- BaCuAsS₄ [I-4, #82]: r2SCAN+rVV10 and r2SCAN mean longitudinal polar phonon 19 meV
- LuIrSi [Pnma, #62], hole transport: HSE06+SOC highest power factor over relaxation time (600 K) 0.00079 ×10¹⁰ W/(m K² s), highest power factor over relaxation time (900 K) 0.0094 ×10¹⁰ W/(m K² s)